Simulation summary

Formula, Symmetry, Case, Theory, Remark, Result, experiment
PtPdSi₂, No. 31, -, DFT (PBEsol), -, frequency of the lowest Γ-point optical mode (negative values denote imaginary frequencies) 62.56 cm⁻¹, -
(001)-oriented YNbO₄ surface, No. 13, 5.3 Å thin film, DFT (PBEsol), -, CBM depth below vacuum 3.15 eV, -
(010)-oriented S-phase MgCuAl₂ surface, -, 13.8 Å thin film, PBE+D4, -, WF 3.69 eV, -
zinc-blende TiC, F-43m, "neutral C interstitial, 54-atom cell, Ti-rich", DFT (PBEsol), -, formation energy 0.65 eV, -
(001)-oriented Ni₃Sn₄ surface, No. 12, 5.0 Å thin film, DFT-LDA, -, surface energy 1.10 J/m^2, -
(101̄1)-oriented Ba₂P surface, No. 166, 15.6 Å thin film, DFT (PBEsol), -, WF 2.01 eV, -
(112̄0)-oriented CdZnS₂ surface, No. 160, 7.9 Å thin film, PET-OMAD-S (machine-learned potential), -, surface energy 0.39 J/m^2, -
HfS3, -, sheet, DFT (PBEsol), -, unit-cell parameter a 3.567 Å; b lattice parameter 5.040 Å; average nearest-neighbor distance 2.331 Å; vertical height h between the lowest and highest atoms 5.823 Å; average bond length from Hf to its 8 closest atoms 2.600 Å, -
(100)-oriented InBi surface, No. 129, 7.3 Å thin film, DFT-LDA, -, surface energy 0.57 J/m^2, -
TiS, P63/mmc, "(10-10) surface, 5.5 Å film", DFT (PBE), doubtful: it includes the strain energy of another functional's geometry, surface energy 0.94 J/m^2, -
Co₂AlSi₂, No. 164, -, PW91, -, DOS near EF (about ±0.4 eV) 0.333 states/eV per atom, -
TaNbAl₆, No. 12, -, DFT (r2SCAN), -, DOS near EF (about ±0.2 eV) 0.121 states/eV per atom, -
NbS₂Cl₂, No. 12, "isolated sheet, 2 monolayers", hybrid DFT (HSE06), -, CBM depth below vacuum 3.66 eV, -
CsO, Immm, "(010) surface, 9.5 Å film", DFT (PBEsol), -, surface energy 0.18 J/m^2, -
(010)-oriented beta-RuP₄ surface, No. 2, 13.2 Å thin film, PBE0@PBE, -, calculated Eg (direct) 1.690 eV, "bulk RuP4 (h, triclinic, P-1): band gap = 0.64 eV (powder, 400 to 550 K, thermal gap, twice the resistivity activation energy, resistivity vs temperature)"
(100)-oriented VNbO₄ surface, No. 119, 5.8 Å thin film, DFT (PBEsol), -, WF 3.98 eV, -